{"formula": "Zr9Mo4B", "sg": "P63/mmc", "case": "(10-10) surface, ending in 2 Zr over 2 Zr and B", "xc": "r²SCAN", "work function [eV]": 3.42}
{"formula": "CuLa2Ge6", "sg": "Amm2, orthorhombic", "case": "(113) surface plane, 3 Ge termination above 2 La", "xc": "r²SCAN", "work function [eV]": 3.55}
{"formula": "Ti3TaC4", "sg": "Cmmm", "case": "(201) surface, ending in Ti3TaC4 over Ti3TaC4", "xc": "r²SCAN", "work function [eV]": 4.00}
{"formula": "antiperovskite SnBa3O", "sg": "Pm-3m, cubic", "case": "(100) surface plane, half a plane of Ba2O termination above BaSn", "xc": "r2SCAN+rVV10", "work function [eV]": 1.76}
{"formula": "AlYSi", "sg": "Cmcm, orthorhombic", "case": "(001) surface plane, half a plane of Al termination above YSi", "xc": "r²SCAN", "work function [eV]": 3.99}
{"formula": "Hf2Y2N3", "sg": "C2/m, monoclinic", "case": "(31-1) surface plane, Hf termination above Y2N3", "xc": "r²SCAN", "work function [eV]": 3.03}
{"formula": "Hg", "sg": "P6/mmm, hexagonal", "case": "(0001) surface plane, 2 Hg termination above Hg", "observed": "Hg (solid): work function = 4.49 eV (bulk, stated for liquid or solid)", "xc": "r²SCAN", "work function [eV]": 4.09}
{"formula": "La2Sb", "sg": "I4/mmm, tetragonal", "case": "(101) surface plane, La termination above Sb", "xc": "r2SCAN+rVV10", "work function [eV]": 2.89}
{"formula": "Hf2NbSi2", "sg": "P4/mbm", "case": "(100) surface, ending in Si over Hf", "xc": "r²SCAN", "work function [eV]": 4.22}
{"formula": "Y4GeSi3", "sg": "Pmm2", "case": "(100) surface, ending in Y2Si2 over Y2GeSi", "xc": "r²SCAN", "work function [eV]": 3.14}
{"formula": "AuNb3", "sg": "Pm-3n, cubic", "case": "(100) surface plane, half a plane of Nb termination above Nb2Au", "xc": "r²SCAN", "work function [eV]": 4.04}
{"formula": "eta-Cu2In", "sg": "P63/mmc", "case": "(21-31) surface, ending in In over Cu", "xc": "r²SCAN", "work function [eV]": 4.31}